Calculated properties

| compound | system | functional | result |
|---|---|---|---|
| gaseous InBr | - | PBE0-D3(BJ) | In-Br bond length (central atom to ligand) 2.560 Å; intrinsic atomic orbital (IAO) charge of the central In atom 0.40 e; net Bader charge on the In center 0.64 e |
| gaseous InBr3(NCMe) | NCMe: acetonitrile | PBE0-D3(BJ) | In-Br bond length (central atom to ligand) 2.466 Å; In-N bond length (central atom to ligand) 2.304 Å; intrinsic atomic orbital (IAO) charge of the central In atom 0.80 e; net Bader charge on the In center 1.53 e |